DFT results

Compound  Symmetry  Case  Functional  Vacuum work function [eV]
copper diselenide(100) surface  Pa-3  -  DFT (r2SCAN)  5.17
SrPtIn4(021) surface  Cmcm  -  DFT (r2SCAN)  3.27
Sn6S5(22-1) surface  C2/m  -  r²SCAN+rVV10  4.12
B19 WIr  Pmma  (011) surface  DFT (r2SCAN)  4.74
Pd3AgBi(20-1) surface  P21/m  -  DFT (PBEsol)  4.67
W2Si(101) surface  Fddd  -  r²SCAN+rVV10  4.68
Hf3N(20-21) surface  P6322  -  DFT (r2SCAN)  3.17
La3Ag2Zn2Si4(112) surface  Immm  -  DFT (r2SCAN)  3.54